Calculated properties

With MS1, we obtain for the (110) facet of MgSnN₂ (magnesium tin nitride) (I4̄2d) (film thickness 6.8 Å) (remark: doubtful: it includes the strain energy of another functional's geometry) a surface energy γ of 1.70 J m⁻².
Calculations on the (110) surface of PdAu8 (I4/mmm) (18.2 Å film) with DFT-PBEsol yield a surface energy γ of 1.23 J m⁻².
Calculations on the (100) facet of Pt₄ZnAl₃ (I4/mmm) (film thickness 6.0 Å) with DFT-PBEsol yield a surface energy γ of 1.76 J m⁻².
With DFT (r2SCAN), we obtain for the (101) facet of Sr₃Ti₂O₆ (I4/mmm) (film thickness 11.5 Å) a surface energy γ of 1.02 J m⁻².
Calculations on the (010) facet of Cd₃HgSeTe₃ (Cm) (film thickness 9.1 Å) with DFT (r2SCAN) yield a surface energy γ of 0.23 J m⁻².
Calculations on the (010) facet of Ba₂SrS₃ (Immm) (film thickness 9.3 Å) with PET-MAD-S 1.6 (machine-learned potential) yield a surface energy γ of 0.39 J m⁻².
Calculations on the (111) facet of UAl₃ (uranium trialuminide) (Pm3̄m) (film thickness 12.2 Å) with DFT-PBEsol (remark: not the ground state; doubtful) yield a surface energy γ of 1.65 J m⁻².
With DFT (r2SCAN), we obtain for the (010) facet of TiIn₂ (Cmmm) (film thickness 13.1 Å) a surface energy γ of 1.04 J m⁻².
With r2SCAN+SOC, we obtain for the (100) facet of CaPtGeSi₂ (I4mm) (film thickness 10.7 Å) a surface energy γ of 0.92 J m⁻².
Calculations on the (100) facet of InAl₂NP₂ (I4̄m2) (film thickness 3.7 Å) with DFT (r2SCAN) yield a surface energy γ of 0.68 J m⁻².
With HSE12s, we obtain for the (001) facet of IrSiTe (P2₁/c) (film thickness 11.6 Å) (remark: doubtful: it includes the strain energy of another functional's geometry) a surface energy γ of 1.24 J m⁻².
With TM, we obtain for the (101) surface of PdAuAl4 (P4/mmm) (6.9 Å film) (remark: doubtful: it includes the strain energy of another functional's geometry) a surface energy γ of 1.38 J m⁻².